Simulation summary

rSCAN predicts that ordered Al₀.₅Ga₀.₅ in P4/mmm has a theoretical VBM–CBM gap of 0.00 eV.